Simulation summary

Task: estimate the r2SCAN + Kubo-Greenwood on PBEsol geometries result for silicon atoms randomly occupying titanium lattice sites in TiC (Fm-3m, No. 225) (c = 5.8/100 per lattice site, or 12% relative to Ti sites only, static ions, directional average) (remark: not checked against measurements; over 15% unsure, as the sampled cells differ; the extrapolation to zero broadening is over 20% unsure; the cells have too few levels near the Fermi level for a sure extrapolation; may be somewhat high, as the method gives the perfect crystal a resistivity too; functionals differ widely on it).
Answer: residual resistivity ρ$_{0}$ 20.7 micro-ohm cm and specific residual resistivity of the defects ρ$_{0}$/c 3.6 μΩ cm per % of sites

Task: estimate the PBEsol + Kubo-Greenwood result for titanium atoms randomly occupying hafnium lattice sites in HfN (Fm-3m, No. 225) (c = 12.0/100 per lattice site, or 24% relative to Hf sites only, static ions, directional average) (remark: not checked against measurements; the extrapolation to zero broadening is over 20% unsure).
Answer: residual resistivity ρ$_{0}$ 8.9 micro-ohm cm and specific residual resistivity of the defects ρ$_{0}$/c 0.74 μΩ cm per % of sites